zinc-blende AsGa (F-43m, cubic), iodine on the arsenic site, charge state +2
functional: r2SCAN meta-GGA
separation between the iodine atom and each of its 4 nearest gallium atoms: 2.87 Å
I–Ga stretching force constant for the 4 nearest Ga neighbors: 1.1 eV/Å²